First-principles data

BiGe<sub>2</sub>Te<sub>4</sub> (C2/m), face: (1 0 0) by r²SCAN+rVV10 => area fraction of {100} facets in the Wulff shape 8 %
Rh<sub>7</sub>Ge (Fm-3m) by r²SCAN => area fraction of {100} facets in the Wulff shape 9.8 %